Computed values

1. Pt$_{3}$Lu$_{5}$ (space group P6$_{3}$/mcm), r2SCAN-relaxed structure: r²SCAN+SOC + Boltzmann transport with a constant mean free path (remark: the same calculation in r2SCAN missed its lab check; a component's sign depends on the scattering that is assumed) weak-field ordinary Hall coefficient at 295 K with the magnetic field along the a axis 1.23 ×10⁻¹⁰ m³/C, 295 K low-field ordinary Hall coefficient (B along c, electrons negative, holes positive) -4.43 ×10⁻¹⁰ m³/C, ordinary R$_{H}$ at 295 K (low-field limit, directional average, negative if electron-like) -0.657 ×10⁻¹⁰ m³/C
2. elementary step Al(CH$_{3}$)F* → AlF* + CH$_{3}$* on NiAl(110) with mixed Al/Ni termination: optB88-vdW//rev-vdW-DF2 (remark: this method puts whole depositions too far uphill) surface reaction energy ΔE, each adsorbate in its own cell 0.87 eV